* Rb2I3BrF2 (space group I4mm): PET-MAD-S 1.6 (machine-learned potential) atomic volume 34.2 Å^3/atom
* Hg2BeTe3 (space group Cmc21): LDA atomic volume 28.5 Å^3/atom
* Co7Ti (space group Fm-3m), (001) in-plane biaxial strain of -2.25%, no out-of-plane cell relaxation: MEAM (force field) energy relative to the unstrained structure 15.24 meV atom⁻¹, half-trace of the in-plane stress tensor (compression negative) -9.995 GPa
* Na3Ba3Sb2Bi (space group P-62m), shear strain of +2.4% between the [11-20] and [0001] directions: PBEsol hole conductivity effective mass (directional harmonic mean) 0.203 m₀, energy relative to the unstrained structure 1.489 meV atom⁻¹, shear stress 0.573 GPa
* PdMn5 (space group Amm2): SevenNet-0 (machine-learned potential) enthalpy of formation 0.07 eV atom⁻¹
* In3Ga4P6As (space group Cm), -2.25% biaxial strain in the (100) plane: PET-MAD-S 1.6 (machine-learned potential) atomic volume 22.2 Å^3/atom
* Zn2LiSbSe4 (space group I-42m): PBEsol hole conductivity effective mass (directional harmonic mean) 0.697 m₀
* CoGeO3 (cobalt metagermanate) (space group R32), (10-10)-layered antiferromagnetic order: HSE06 net magnetization 0.00 Bohr magnetons per atom
* Cr4Ga (space group I4/m): PET-OMat-S (machine-learned potential) C44 107.5 GPa, polycrystalline Poisson's ratio ν (Hill average) 0.289, longitudinal wave speed c_L in a polycrystal 6.513 km/s, polycrystalline transverse sound velocity 3.549 km/s, elastic Debye temperature θ_D 514.1 K
* Co8AgNiPt2 (space group P2/m): HSE06 N(E) within ~0.4 eV of E_F 0.270 states/eV per atom, spin polarisation near the Fermi level -41.05 %, largest atomic spin magnetic moment 2.287 Bohr magnetons
* C40 chromium disilicide (space group P6222), +1% strain applied along the [11-20] axis: PET-MAD-S 1.6 (machine-learned potential) energy relative to the unstrained structure 1.286 meV atom⁻¹, σ (uniaxial, tension positive) 3.531 GPa
* InAg6Ba2 (space group P-3m1): PBEsol N(E) within ~0.2 eV of E_F 0.472 states/eV per atom
* AlMo4GeC2 (space group P-6m2): HSE06 N(E) within ~0.2 eV of E_F 0.408 states/eV per atom, arithmetic mean of the Voigt and Reuss shear moduli 111.8 GPa, Hill Young's modulus E_H 287.0 GPa, C11 350.7 GPa, C12 120.8 GPa, C13 171.6 GPa
* Ge2Sn3C3 (space group Pm): PBEsol N(E) within ~0.2 eV of E_F 0.077 states/eV per atom
* Au6PtCd (space group I4/mmm): MACE-MPA-0 (machine-learned potential) bulk elastic modulus 133 GPa
* NiAuCu3In (space group P3m1): r2SCAN atomic volume 13.8 Å^3/atom
* Nb3HfC2P2 (space group P3m1): MACE-MPA-0 (machine-learned potential) C44 153.5 GPa, polycrystalline Poisson's ratio ν (Hill average) 0.269, longitudinal wave speed c_L in a polycrystal 6.928 km/s, polycrystalline transverse sound velocity 3.893 km/s, elastic Debye temperature θ_D 535.1 K
* rock-salt YN (space group Fm-3m), -1% uniaxial strain along [001]: HSE06 calculated band-gap energy 1.02 eV [expt.: unstrained YN (Fm-3m): band gap = 1.5 eV]
* ordered RhIn0.25Al0.75 (space group P4/mmm), under biaxial strain of -2% in the (001) plane: r2SCAN a-axis lattice constant 4.182 Å, c-axis lattice parameter 6.388 Å, mass per unit volume 9.026 g/cm^3, mean nearest-neighbor separation 2.604 Å, shortest center-to-vertex distance in the Al coordination polyhedron 2.575 Å, maximum distance from Al to its first-shell neighbors 3.194 Å
* GaNi6Mg (space group P4/mmm): PBEsol N(E) within ~0.2 eV of E_F 0.986 states/eV per atom, spin polarisation near the Fermi level -45.08 %, arithmetic mean of the Voigt and Reuss shear moduli 79.89 GPa, Hill Young's modulus E_H 208.2 GPa, C11 232.1 GPa, C12 144.7 GPa
* Sc4SiGeO10 (space group I-4m2), shear strain of +4.5% between the [110] and [001] directions: rigid-ion Morse (force field) energy relative to the unstrained structure 7.776 meV atom⁻¹, shear stress 4.325 GPa
* Li2MgCl4 (space group Cmmm): PBEsol+D3(BJ) (remark: doubtful) hole conductivity effective mass (directional harmonic mean) 1.632 m₀
* MnB4 (manganese tetraboride) (space group Immm): r2SCAN a-axis lattice constant 2.948 Å, cell length b 4.618 Å, c-axis lattice parameter 5.346 Å, mass per unit volume 4.480 g/cm^3, mean nearest-neighbor separation 1.773 Å, shortest center-to-vertex distance in the B coordination polyhedron 1.704 Å [expt.: MnB4 (monoclinic): density = 4.45 g/cm³ (theoretical density from lattice)]
* CrIr7 (space group Fm-3m), +1.5% biaxial strain in the (111) plane: HSE06 calculated band-gap energy 0.00 eV